Simulation summary

[DD-r²SCANH] hexagonal perovskite Ba5Nb4O15: calculated widest band gap in the vicinity of the Fermi level = 4.769 eV, calculated E_gap (HOMO-LUMO) = 4.769 eV; vs experimental value: band gap = 3.8 eV
[DFT-HSE06] Ta2Nb3VC3 (P3m1, no. 156), vanadium-site titanium, 1 in every 4 substituted: energy of substitution = -0.54 eV